Computed values

We ran LAK on r2SCAN geometries on an O atom (bonded to 2 Ga and 1 Zn; 3.57 Å from the defect) at interstitial H (charge -1; as a hydroxyl; nearest metals Ga at 2.3 Å, In at 2.5 Å, Ga at 2.6 Å, In at 2.8 Å and Ga at 2.9 Å) in amorphous In-Ga-Zn oxide (In:Ga:Zn = 1:2:1) (remark: such values missed their lab check; a learned potential made the glass; it may ionize in a larger cell; metals trap two of the electrons, and in HSE06 such forms are almost never as stable as charge +1; includes a lasting rearrangement of the glass) and found that its NQCC C_Q for ¹⁷O is 4.94 MHz. When an O atom (bonded to 1 In and 2 Ga at 1.80 to 2.22 Å) in amorphous In-Ga oxide (In:Ga = 1:5) (defect-free, quenched sample 1) is calculated with LAK on r2SCAN geometries (remark: such values missed their lab check; a learned potential made the glass), the NQCC C_Q for ¹⁷O is 5.18 MHz. We ran r2SCAN on an O atom (bonded to 3 In and 1 Zn; 3.98 Å from the defect) at an O vacancy holding two H (charge +2; as one H on metal and a hydroxyl; the missing O was bonded to 2 In and 1 Ga; nearest metals Ga at 1.7 Å, In at 2.0 Å, In at 2.4 Å, Ga at 3.3 Å and Zn at 3.8 Å) in low-density a-InGaZnO₄ (ρ = 4.75 g/cm³) (remark: such values missed their lab check; a learned potential made the glass; the sign means little, as η is near 1) and found that its NQCC C_Q for ¹⁷O is -0.75 MHz and its quadrupolar asymmetry parameter ηQ is 0.92. We ran r2SCAN on an O atom (bonded to 2 Ga and 2 Zn at 1.90 to 2.06 Å) in amorphous indium gallium zinc oxide with an atomic ratio of In:Ga:Zn = 1:3:2 (defect-free, quenched sample 1) (remark: such values missed their lab check; a learned potential made the glass) and found that its NQCC C_Q for ¹⁷O is 3.37 MHz and its quadrupolar asymmetry parameter ηQ is 0.52. When an O atom (bonded to 2 In and 1 Zn; 3.21 Å from the defect) at an O vacancy (charge +2; the missing O was bonded to 2 In and 2 Zn; nearest metals Zn at 2.2 Å, In at 2.4 Å, In at 2.5 Å, Zn at 2.7 Å and Ga at 3.4 Å) in amorphous indium gallium zinc oxide with an atomic ratio of In:Ga:Zn = 3:1:1 is calculated with r2SCAN (remark: such values missed their lab check; a learned potential made the glass), the NQCC C_Q for ¹⁷O is 4.24 MHz and the quadrupolar asymmetry parameter ηQ is 0.62. When an O atom (bonded to 1 Ga and 2 Zn; 3.84 Å from the defect) at an O vacancy (charge +2; the missing O was bonded to 4 Zn; nearest metals Zn at 2.3 Å, Zn at 2.7 Å, Zn at 2.8 Å, Zn at 3.4 Å and Zn at 3.7 Å) in amorphous Ga-Zn-O with Ga:Zn = 1:5 is calculated with r2SCAN (remark: such values missed their lab check; a learned potential made the glass), the NQCC C_Q for ¹⁷O is 5.54 MHz and the quadrupolar asymmetry parameter ηQ is 0.49. When an O atom (bonded to 3 Ga at 1.79 to 2.08 Å) in amorphous In-Ga-Zn oxide (In:Ga:Zn = 1:4:1) (defect-free, quenched sample 1) is calculated with r2SCAN (remark: such values missed their lab check; a learned potential made the glass), the NQCC C_Q for ¹⁷O is 4.33 MHz and the quadrupolar asymmetry parameter ηQ is 0.76. We ran HSE06 on r2SCAN geometries on an O atom (bonded to 3 In; 3.70 Å from the defect) at an O vacancy (charge +2; the missing O was bonded to 2 In and 1 Zn; nearest metals In at 1.9 Å, Zn at 2.0 Å, In at 2.2 Å, In at 3.0 Å and In at 3.2 Å) in amorphous In-Zn oxide (In:Zn = 5:1) (remark: such values missed their lab check; a learned potential made the glass; the structure isn't a minimum in HSE06) and found that its NQCC C_Q for ¹⁷O is 5.54 MHz. We ran r2SCAN with semicore states on an O atom (bonded to 1 In, 1 Ga and 1 Zn at 1.91 to 2.17 Å) in amorphous indium gallium zinc oxide with an atomic ratio of In:Ga:Zn = 1:1:2 (defect-free, quenched sample 4) (remark: such values missed their lab check; a learned potential made the glass; the sign means little, as η is near 1) and found that its NQCC C_Q for ¹⁷O is -2.14 MHz. When an O atom (bonded to 2 In and 1 Ga at 1.86 to 2.13 Å) (the lower in coupling of 2 such) in amorphous In-Ga-O with In:Ga = 2:1 (defect-free, quenched sample 1) is calculated with HSE06 on r2SCAN geometries (remark: such values missed their lab check; a learned potential made the glass), the NQCC C_Q for ¹⁷O is 4.75 MHz. When an O atom (bonded to 1 In, 1 Ga and 2 Zn; 3.24 Å from the defect) at an O vacancy (charge +2; the missing O was bonded to 1 In and 2 Ga; nearest metals In at 2.0 Å, Ga at 2.6 Å, Ga at 2.7 Å, Zn at 3.1 Å and Zn at 3.3 Å) in amorphous In-Ga-Zn oxide (In:Ga:Zn = 2:1:1) is calculated with r2SCAN (remark: such values missed their lab check; a learned potential made the glass), the NQCC C_Q for ¹⁷O is 2.62 MHz and the quadrupolar asymmetry parameter ηQ is 0.38. When an O atom (bonded to 1 In and 3 Zn; 2.58 Å from the defect) at an O vacancy holding two H (charge 0; as two H on metals; the missing O was bonded to 4 In; nearest metals In at 2.1 Å, In at 2.2 Å, In at 2.2 Å, In at 2.3 Å and Zn at 3.5 Å) in amorphous In-Zn-O with In:Zn = 1:1 is calculated with LAK on r2SCAN geometries (remark: such values missed their lab check; a learned potential made the glass), the NQCC C_Q for ¹⁷O is 1.09 MHz. We ran r2SCAN on an O atom (bonded to 2 In and 1 Ga; 3.54 Å from the defect) at an O vacancy holding two H (charge +2; as one H on metal and a hydroxyl; the missing O was bonded to 2 In and 1 Ga; nearest metals Ga at 1.9 Å, In at 2.3 Å, In at 2.3 Å, Ga at 3.6 Å and In at 3.7 Å) in amorphous In-Ga oxide (In:Ga = 1:1) (remark: such values missed their lab check; a learned potential made the glass) and found that its NQCC C_Q for ¹⁷O is 5.40 MHz and its quadrupolar asymmetry parameter ηQ is 0.13. When an O atom (bonded to 2 Ga and 1 Zn; 3.67 Å from the defect) at an O vacancy (charge 0; the missing O was bonded to 3 Ga; nearest metals Ga at 1.5 Å, Ga at 1.6 Å, Ga at 2.2 Å, Ga at 3.4 Å and Ga at 3.7 Å) in amorphous Ga-Zn oxide (Ga:Zn = 5:1) is calculated with HSE06 on r2SCAN geometries (remark: such values missed their lab check; a learned potential made the glass), the NQCC C_Q for ¹⁷O is 6.10 MHz. When an O atom (bonded to 2 In and 2 Zn; 2.78 Å from the defect) at an O vacancy (charge 0; the missing O was bonded to 2 In and 2 Zn; nearest metals In at 1.7 Å, Zn at 2.3 Å, In at 2.5 Å, Zn at 2.6 Å and Zn at 3.1 Å) in amorphous In-Zn oxide (In:Zn = 1:3) is calculated with HSE06 on r2SCAN geometries (remark: such values missed their lab check; a learned potential made the glass; it may ionize in a larger cell; includes a lasting rearrangement of the glass; the sign means little, as η is near 1), the NQCC C_Q for ¹⁷O is -3.79 MHz. When an O atom (neighbours Zn at 1.90 Å (which has 4 O), In at 2.11 Å (4 O), In at 2.17 Å (6 O), In at 2.29 Å (5 O); 2.57 Å from the defect) at an O vacancy holding two H (charge 0; as two H on metals; the missing O was bonded to 2 In and 1 Ga; nearest metals Ga at 1.8 Å, In at 2.1 Å, In at 2.4 Å, Ga at 3.4 Å and Zn at 3.5 Å) in amorphous indium gallium zinc oxide with an atomic ratio of In:Ga:Zn = 3:1:2 is calculated with r2SCAN (remark: such values missed their lab check; a learned potential made the glass), the NQCC C_Q for ¹⁷O is 1.62 MHz and the quadrupolar asymmetry parameter ηQ is 0.59. We ran HSE06 on r2SCAN geometries on an O atom (bonded to 3 In at 2.14 to 2.27 Å) in amorphous In2O3 (defect-free, quenched sample 2) (remark: such values missed their lab check; a learned potential made the glass; the sign means little, as η is near 1) and found that its NQCC C_Q for ¹⁷O is -4.06 MHz. When an O atom (bonded to 1 In and 2 Ga; 2.82 Å from the defect) at interstitial H (charge -1; as H on metal; nearest metals Ga at 1.6 Å, Ga at 2.4 Å, Zn at 2.5 Å, Zn at 3.0 Å and In at 3.5 Å) in amorphous In-Ga-Zn oxide (In:Ga:Zn = 2:2:1) is calculated with LAK on r2SCAN geometries (remark: such values missed their lab check; a learned potential made the glass; usually not the lowest form at this charge; includes a lasting rearrangement of the glass), the NQCC C_Q for ¹⁷O is 5.20 MHz. We ran r2SCAN on an O atom (bonded to 1 Ga and 2 Zn; to 1 Ga and 3 Zn without the defect; 2.86 Å from the defect) at an O vacancy holding one H (charge -1; as H on metal; the missing O was bonded to 2 Ga and 2 Zn; nearest metals Ga at 1.3 Å, Zn at 1.8 Å, Zn at 2.0 Å, Zn at 3.1 Å and Ga at 3.6 Å) in amorphous indium gallium zinc oxide with an atomic ratio of In:Ga:Zn = 1:3:6 (remark: such values missed their lab check; a learned potential made the glass; metals trap two of the electrons, and in HSE06 such forms are almost never as stable as charge +1; includes a lasting rearrangement of the glass) and found that its NQCC C_Q for ¹⁷O is 4.39 MHz and its quadrupolar asymmetry parameter ηQ is 0.56. When an O atom (bonded to 2 In and 1 Ga; 3.16 Å from the defect) (the higher in coupling of 2 such) at interstitial H (charge +1; as a hydroxyl; nearest metals In at 2.7 Å, In at 2.8 Å, In at 2.9 Å, In at 2.9 Å and In at 3.0 Å) in amorphous In-Ga-Zn oxide (In:Ga:Zn = 2:3:1) is calculated with r2SCAN (remark: such values missed their lab check; a learned potential made the glass), the NQCC C_Q for ¹⁷O is 6.25 MHz and the quadrupolar asymmetry parameter ηQ is 0.28. When an O atom (bonded to 2 In and 2 Zn; to 2 In and 1 Zn without the defect; 3.13 Å from the defect) at an O vacancy holding one H (charge -1; as H on metal; the missing O was bonded to 2 In and 2 Zn; nearest metals Zn at 1.9 Å, In at 1.9 Å, Zn at 2.3 Å, In at 2.6 Å and Zn at 3.7 Å) in amorphous In-Ga-Zn oxide (In:Ga:Zn = 2:1:3) is calculated with HSE06 on r2SCAN geometries (remark: such values missed their lab check; a learned potential made the glass; it may ionize in a larger cell; metals trap two of the electrons, and in HSE06 such forms are almost never as stable as charge +1; the sign means little, as η is near 1), the NQCC C_Q for ¹⁷O is 3.48 MHz. When an O atom (bonded to 3 In and 1 Zn at 1.92 to 2.30 Å) in amorphous indium gallium zinc oxide with an atomic ratio of In:Ga:Zn = 5:1:3 (defect-free, quenched sample 2) is calculated with r2SCAN (remark: such values missed their lab check; a learned potential made the glass), the NQCC C_Q for ¹⁷O is 2.97 MHz and the quadrupolar asymmetry parameter ηQ is 0.31. When an O atom (bonded to 1 In and 3 Zn; 3.42 Å from the defect) at interstitial H (charge -1; as H on metal; nearest metals Zn at 1.6 Å, In at 2.0 Å, Zn at 2.3 Å, Zn at 2.8 Å and In at 3.3 Å) in amorphous In-Zn-O with In:Zn = 1:2 is calculated with HSE06 on r2SCAN geometries (remark: such values missed their lab check; a learned potential made the glass; usually not the lowest form at this charge), the NQCC C_Q for ¹⁷O is -2.61 MHz. When an O atom (bonded to 3 In and 1 Zn at 2.04 to 2.25 Å) in amorphous indium gallium zinc oxide with an atomic ratio of In:Ga:Zn = 5:1:6 (defect-free, quenched sample 2) is calculated with LAK on r2SCAN geometries (remark: such values missed their lab check; a learned potential made the glass), the NQCC C_Q for ¹⁷O is -2.12 MHz.